DFT results

When alpha-MgH2 [P42/mnm] is calculated with HSE06, the computed minimum direct band gap is 5.79 eV. When ordered Mg$_{0.25}$Cd$_{0.75}$Se [#215] is calculated with r2SCAN, the magnetic moment is 0.00 μ_B/atom. When elpasolite BiCs2F6Na [Fm-3m, cubic] (element: F) is calculated with r²SCAN, harmonic, the RMS displacement of F along one axis at 298 K (r2SCAN) is 0.171 Å. We ran PBEsol on Fe8Co7Pd [Pm-3m] and found that its phonon-limited electrical resistivity at room temperature in the lowest-resistivity direction is 3.00 μΩ cm, its average transport spin polarization P (phonon scattering only) is 96 %, its magnitude of the mean spin polarization P of the phonon-limited conductivity is 96 % and its maximum current spin polarization in any direction (electron–phonon scattering only) is 96 %. When ZnGaTiN$_3$ [#4] is calculated with r2SCAN, the magnetic moment is 0.00 μ_B/atom. We ran r2SCAN on Cs$_4$SrO$_3$ [#61] and found that its mean atomic volume is 31.4 A^3/atom. We ran r²SCAN, with a whole hole on SO$_2$Cl$_2$ [#43] (element: S, hole: whole) and found that its first inflection point of the S K-edge with a full core hole is 2476.5 eV, its S K-edge first-peak energy with a full core hole is 2478.1 eV, its σ$_{abs}$ at the first S K-edge XAS peak (FCH) is 0.498 Mb and its S K-edge XAS energy at maximum intensity, E$_{max}$ (FCH) is 2478.1 eV. When Cs$_2$Hg$_3$GeTe$_6$ [#15] (temperature: 300) is calculated with Boltzmann equation in PET-MAD, on a structure that the potential relaxed and DFT didn't, the phonon ⟨Γ/ω⟩ at room temperature (MLIP, BTE) is 12.00 %.